Cu2GeO3 (C2/c), temperature: 300 | Boltzmann equation in r²SCAN | orientation-averaged phonon thermal conductivity at 300 K from r²SCAN Boltzmann transport calculations 8.55 W/m-K | lattice thermal conductivity along the least conductive direction at 300 K (r2SCAN) 4.80 W/m-K | ratio of the largest to the smallest principal lattice thermal conductivity at 300 K calculated with r2SCAN 2.4 | mean phonon Γ/ω (r2SCAN, 300 K) 1.7 % | r2SCAN BTE coherent share of κ_lat at 300 K 4.41 %
Ba3Sr3Au4Al4O10 (R3), temperature: 300 | Boltzmann equation in r²SCAN | orientation-averaged phonon thermal conductivity at 300 K from r²SCAN Boltzmann transport calculations 0.83 W/m-K | worst-direction phonon thermal conductivity k_ph at 300 K (Boltzmann transport, r2SCAN) 0.78 W/m-K | ratio of maximum to minimum directional lattice thermal conductivity at 300 K from the Boltzmann transport equation with the r2SCAN functional 1.17 | mean phonon Γ/ω (r2SCAN, 300 K) 2.8 % | r2SCAN BTE coherent share of κ_lat at 300 K 35.00 %
Cu3SnP7 (P21/m), temperature: 300 | Boltzmann equation in r²SCAN | orientation-averaged phonon thermal conductivity at 300 K from r²SCAN Boltzmann transport calculations 2.97 W/m-K | worst-direction phonon thermal conductivity k_ph at 300 K (Boltzmann transport, r2SCAN) 2.43 W/m-K | ratio of maximum to minimum directional lattice thermal conductivity at 300 K from the Boltzmann transport equation with the r2SCAN functional 1.49 | average relative linewidth ⟨Γ/ω⟩ at 300 K from the r2SCAN phonon Boltzmann equation 1.42 % | r2SCAN BTE coherent share of κ_lat at 300 K 5.32 %
CdZnTeSe (R3m), temperature: 300, grain: 50 | Boltzmann equation in r²SCAN | orientation-averaged phonon thermal conductivity at 300 K from r²SCAN Boltzmann transport calculations 6.89 W/m-K | worst-direction phonon thermal conductivity k_ph at 300 K (Boltzmann transport, r2SCAN) 6.37 W/m-K | ratio of maximum to minimum directional lattice thermal conductivity at 300 K from the Boltzmann transport equation with the r2SCAN functional 1.12 | average relative linewidth ⟨Γ/ω⟩ at 300 K from the r2SCAN phonon Boltzmann equation 1.77 % | r2SCAN BTE coherent share of κ_lat at 300 K 1.02 % | average lattice thermal conductivity at 300 K for a grain size of 50 nm (r2SCAN) 2.7 W/m-K
SrThAsP (R3m), temperature: 300, grain: 50 | Boltzmann equation in r²SCAN+rVV10 | orientation-averaged phonon thermal conductivity at 300 K from r²SCAN Boltzmann transport calculations 7.65 W/m-K | worst-direction phonon thermal conductivity k_ph at 300 K (Boltzmann transport, r2SCAN) 5.53 W/m-K | ratio of maximum to minimum directional lattice thermal conductivity at 300 K from the Boltzmann transport equation with the r2SCAN functional 1.58 | average relative linewidth ⟨Γ/ω⟩ at 300 K from the r2SCAN phonon Boltzmann equation 0.85 % | r2SCAN BTE coherent share of κ_lat at 300 K 0.74 % | average lattice thermal conductivity at 300 K for a grain size of 50 nm (r2SCAN+rVV10) 3.8 W/m-K
ordered Hg0.5Cd0.5S (P-4m2), temperature: 300 | Boltzmann equation in r²SCAN+rVV10 | orientation-averaged phonon thermal conductivity at 300 K from r²SCAN Boltzmann transport calculations 0.97 W/m-K | worst-direction phonon thermal conductivity k_ph at 300 K (Boltzmann transport, r2SCAN) 0.63 W/m-K | ratio of maximum to minimum directional lattice thermal conductivity at 300 K from the Boltzmann transport equation with the r2SCAN functional 1.80 | mean relative phonon linewidth at 300 K (dispersion-corrected r2SCAN) 6.0 % | r2SCAN BTE coherent share of κ_lat at 300 K 11.27 %
CuBeAuSiTe4 (I-4), temperature: 300 | Boltzmann equation in r²SCAN+rVV10 | orientation-averaged phonon thermal conductivity at 300 K from r²SCAN Boltzmann transport calculations 1.76 W/m-K | worst-direction phonon thermal conductivity k_ph at 300 K (Boltzmann transport, r2SCAN) 1.43 W/m-K | ratio of maximum to minimum directional lattice thermal conductivity at 300 K from the Boltzmann transport equation with the r2SCAN functional 1.34 | average relative linewidth ⟨Γ/ω⟩ at 300 K from the r2SCAN phonon Boltzmann equation 2.42 % | r2SCAN BTE coherent share of κ_lat at 300 K 4.27 %
Te8S (C2), temperature: 300 | Boltzmann equation in r²SCAN+rVV10 (remark: relaxed again to a volume 8% smaller than its try's) | orientation-averaged phonon thermal conductivity at 300 K from r²SCAN Boltzmann transport calculations 1.10 W/m-K | worst-direction phonon thermal conductivity k_ph at 300 K (Boltzmann transport, r2SCAN) 0.80 W/m-K | ratio of maximum to minimum directional lattice thermal conductivity at 300 K from the Boltzmann transport equation with the r2SCAN functional 2.06 | average relative linewidth ⟨Γ/ω⟩ at 300 K from the r2SCAN phonon Boltzmann equation 2.59 % | r2SCAN BTE coherent share of κ_lat at 300 K 7.87 %
MgBe3Se4 (P-43m), temperature: 300 | Boltzmann equation in r²SCAN+rVV10 | orientation-averaged phonon thermal conductivity at 300 K from r²SCAN Boltzmann transport calculations 29.16 W/m-K | lattice thermal conductivity along the least conductive direction at 300 K (dispersion-corrected r2SCAN) 29.2 W/m-K | ratio of maximum to minimum directional lattice thermal conductivity at 300 K from the Boltzmann transport equation with the r2SCAN functional 1.00 | average relative linewidth ⟨Γ/ω⟩ at 300 K from the r2SCAN phonon Boltzmann equation 0.61 % | r2SCAN BTE coherent share of κ_lat at 300 K 0.64 %
AlVO2(OH)2 (C2/m), temperature: 300 | Boltzmann equation in r²SCAN+rVV10 (remark: without scattering by spins) | orientation-averaged phonon thermal conductivity at 300 K from r²SCAN Boltzmann transport calculations 48.88 W/m-K | lattice thermal conductivity along the least conductive direction at 300 K (dispersion-corrected r2SCAN) 23.84 W/m-K | ratio of maximum to minimum directional lattice thermal conductivity at 300 K from the Boltzmann transport equation with the r2SCAN functional 2.61
LiGaGe2N4 (Pmn21), temperature: 300 | Boltzmann equation in r²SCAN | orientation-averaged phonon thermal conductivity at 300 K from r²SCAN Boltzmann transport calculations 65.98 W/m-K | lattice thermal conductivity along the least conductive direction at 300 K (r2SCAN) 52.5 W/m-K | ratio of maximum to minimum directional lattice thermal conductivity at 300 K from the Boltzmann transport equation with the r2SCAN functional 1.43 | average relative linewidth ⟨Γ/ω⟩ at 300 K from the r2SCAN phonon Boltzmann equation 0.33 % | r2SCAN BTE coherent share of κ_lat at 300 K 0.22 %
NbTcS4 (Pm), temperature: 300 | Boltzmann equation in r²SCAN+rVV10 (remark: relaxed again to a volume 9% larger than its try's) | orientation-averaged phonon thermal conductivity at 300 K from r²SCAN Boltzmann transport calculations 51.34 W/m-K | lattice thermal conductivity along the least conductive direction at 300 K (dispersion-corrected r2SCAN) 3.47 W/m-K | ratio of maximum to minimum directional lattice thermal conductivity at 300 K from the Boltzmann transport equation with the r2SCAN functional 22.62 | mean relative phonon linewidth at 300 K (dispersion-corrected r2SCAN) 0.2 % | r2SCAN BTE coherent share of κ_lat at 300 K 0.10 %
B20 OsSi, temperature: 300 | Boltzmann equation in r²SCAN | orientation-averaged phonon thermal conductivity at 300 K from r²SCAN Boltzmann transport calculations 17.08 W/m-K | worst-direction phonon thermal conductivity k_ph at 300 K (Boltzmann transport, r2SCAN) 17.08 W/m-K | ratio of maximum to minimum directional lattice thermal conductivity at 300 K from the Boltzmann transport equation with the r2SCAN functional 1.00 | average relative linewidth ⟨Γ/ω⟩ at 300 K from the r2SCAN phonon Boltzmann equation 0.50 % | r2SCAN BTE coherent share of κ_lat at 300 K 0.00 %
LiBeAs (P4/nmm), temperature: 300 | Boltzmann equation in r²SCAN | orientation-averaged phonon thermal conductivity at 300 K from r²SCAN Boltzmann transport calculations 8.63 W/m-K | lattice thermal conductivity along the least conductive direction at 300 K (r2SCAN) 4.76 W/m-K | ratio of the largest to the smallest principal lattice thermal conductivity at 300 K calculated with r2SCAN 2.2 | mean phonon Γ/ω (r2SCAN, 300 K) 3.0 % | r2SCAN BTE coherent share of κ_lat at 300 K 2.08 %
cubic Sc2O3, temperature: 300 | Boltzmann equation in r²SCAN | orientation-averaged phonon thermal conductivity at 300 K from r²SCAN Boltzmann transport calculations 14.16 W/m-K | lattice thermal conductivity along the least conductive direction at 300 K (r2SCAN) 14.2 W/m-K | ratio of maximum to minimum directional lattice thermal conductivity at 300 K from the Boltzmann transport equation with the r2SCAN functional 1.00 | average relative linewidth ⟨Γ/ω⟩ at 300 K from the r2SCAN phonon Boltzmann equation 1.20 % | r2SCAN BTE coherent share of κ_lat at 300 K 9.00 %; vs experiment: thermal conductivity 18 W/(m K) (cubic)
ordered Mg0.5Cd0.5Sb2 (F222), temperature: 300 | Boltzmann equation in r²SCAN+rVV10 | orientation-averaged phonon thermal conductivity at 300 K from r²SCAN Boltzmann transport calculations 2.37 W/m-K | worst-direction phonon thermal conductivity k_ph at 300 K (Boltzmann transport, r2SCAN) 1.68 W/m-K | ratio of maximum to minimum directional lattice thermal conductivity at 300 K from the Boltzmann transport equation with the r2SCAN functional 1.73 | average relative linewidth ⟨Γ/ω⟩ at 300 K from the r2SCAN phonon Boltzmann equation 1.53 % | r2SCAN BTE coherent share of κ_lat at 300 K 2.27 %
Si2Te3 (Cm), temperature: 300 | Boltzmann equation in r²SCAN+rVV10 (remark: relaxed again to a c axis 8% shorter than its try's) | orientation-averaged phonon thermal conductivity at 300 K from r²SCAN Boltzmann transport calculations 0.67 W/m-K | worst-direction phonon thermal conductivity k_ph at 300 K (Boltzmann transport, r2SCAN) 0.31 W/m-K | ratio of maximum to minimum directional lattice thermal conductivity at 300 K from the Boltzmann transport equation with the r2SCAN functional 2.89 | average relative linewidth ⟨Γ/ω⟩ at 300 K from the r2SCAN phonon Boltzmann equation 1.80 % | r2SCAN BTE coherent share of κ_lat at 300 K 9.77 %
WO3 (P6cc), temperature: 300 | Boltzmann equation in r²SCAN | orientation-averaged phonon thermal conductivity at 300 K from r²SCAN Boltzmann transport calculations 4.36 W/m-K | lattice thermal conductivity along the least conductive direction at 300 K (r2SCAN) 2.17 W/m-K | ratio of the largest to the smallest principal lattice thermal conductivity at 300 K calculated with r2SCAN 4 | mean phonon Γ/ω (r2SCAN, 300 K) 2.1 % | r2SCAN BTE coherent share of κ_lat at 300 K 18.06 %
BeAl2SiO6 (I41/amd), temperature: 300 | Boltzmann equation in r²SCAN | orientation-averaged phonon thermal conductivity at 300 K from r²SCAN Boltzmann transport calculations 37.95 W/m-K | lattice thermal conductivity along the least conductive direction at 300 K (r2SCAN) 25.4 W/m-K | ratio of maximum to minimum directional lattice thermal conductivity at 300 K from the Boltzmann transport equation with the r2SCAN functional 1.74 | average relative linewidth ⟨Γ/ω⟩ at 300 K from the r2SCAN phonon Boltzmann equation 0.49 % | r2SCAN BTE coherent share of κ_lat at 300 K 2.89 %
TaCu3Po4 (P-43m), temperature: 300 | Boltzmann equation in r²SCAN | orientation-averaged phonon thermal conductivity at 300 K from r²SCAN Boltzmann transport calculations 3.06 W/m-K | worst-direction phonon thermal conductivity k_ph at 300 K (Boltzmann transport, r2SCAN) 3.06 W/m-K | ratio of maximum to minimum directional lattice thermal conductivity at 300 K from the Boltzmann transport equation with the r2SCAN functional 1.00 | average relative linewidth ⟨Γ/ω⟩ at 300 K from the r2SCAN phonon Boltzmann equation 1.15 % | r2SCAN BTE coherent share of κ_lat at 300 K 1.35 %
Mg3VS4 (Pm-3m), temperature: 300, grain: 20 | Boltzmann equation in r²SCAN+rVV10 (remark: without scattering by spins) | orientation-averaged phonon thermal conductivity at 300 K from r²SCAN Boltzmann transport calculations 22.93 W/m-K | worst-direction phonon thermal conductivity k_ph at 300 K (Boltzmann transport, r2SCAN) 22.93 W/m-K | ratio of maximum to minimum directional lattice thermal conductivity at 300 K from the Boltzmann transport equation with the r2SCAN functional 1.00 | average lattice thermal conductivity at 300 K for a grain size of 20 nm (r2SCAN+rVV10) 7.3 W/m-K
LiIn4P3TeS (Imm2), temperature: 300 | Boltzmann equation in r²SCAN+rVV10 | orientation-averaged phonon thermal conductivity at 300 K from r²SCAN Boltzmann transport calculations 11.33 W/m-K | lattice thermal conductivity along the least conductive direction at 300 K (dispersion-corrected r2SCAN) 3.61 W/m-K | lattice thermal conductivity anisotropy κ_max/κ_min at 300 K (dispersion-corrected r2SCAN) 4.4 | mean relative phonon linewidth at 300 K (dispersion-corrected r2SCAN) 0.6 % | r2SCAN BTE coherent share of κ_lat at 300 K 0.65 %
AlSiCN (P3m1), temperature: 300 | Boltzmann equation in r²SCAN | orientation-averaged phonon thermal conductivity at 300 K from r²SCAN Boltzmann transport calculations 300.71 W/m-K | lattice thermal conductivity along the least conductive direction at 300 K (r2SCAN) 234.5 W/m-K | ratio of maximum to minimum directional lattice thermal conductivity at 300 K from the Boltzmann transport equation with the r2SCAN functional 1.42 | average relative linewidth ⟨Γ/ω⟩ at 300 K from the r2SCAN phonon Boltzmann equation 0.20 % | r2SCAN BTE coherent share of κ_lat at 300 K 0.00 %
Ca4ZnAl2Si3Te2 (P63/mmc), temperature: 300 | Boltzmann equation in r²SCAN (remark: without scattering by electrons; metallic, and in good metals electrons carry most of the heat; the lattice part leaves out scattering by electrons, so may be too high) | orientation-averaged phonon thermal conductivity at 300 K from r²SCAN Boltzmann transport calculations 4.64 W/m-K | lattice thermal conductivity along the least conductive direction at 300 K (r2SCAN) 2.61 W/m-K | ratio of the largest to the smallest principal lattice thermal conductivity at 300 K calculated with r2SCAN 2.2